Calculated properties

## BiSbTe3 in Cm, 2D slab, 2L
DFT (LDA) results
theoretical bandgap energy: 0.5 eV

## Bi3SbI12 in R3
AM05 results
remark: doubtful: it includes the strain energy of another functional's geometry
ΔHf: -0.8 eV per atom